DFT results

| formula | system | method | remark | segregation energy from its most stable form, off the lattice sites beside an empty Co site, in bulk CoSi2 (negative if bound) [eV] |
|---|---|---|---|---|
| Ti_Co at the Si-terminated CoSi2(111)/Si-terminated 3C-SiC(111) coincidence interface | substituting on the most compressed Co site, one solute atom per 1.10 nm², matched at 9:13 surface cells, rotated by 13.9°, SiC strained by 1.5% and 1.5% | r2SCAN | not checked against measurements; an idealized interface, with no sites tried inside the SiC; may depend strongly on the coverage | 0.80 |